Formula	System	Theory	Remark	E(+3/+1) − E_V in terms of the 4H-SiC valence band edge [eV]	E(+2/+1) − E_V in terms of the 4H-SiC valence band edge [eV]
H at an O vacancy near the interface of SiO₂ with the polar faces of 4H-SiC	a-SiO₂, 3.1 Å from interface 1 with the Si-terminated (0001) face of 4H-SiC	HSE06	one site in one model; one charge is only metastable; the passivant doesn't stay bonded at the defect; this method missed its lab check	-0.19	-1.02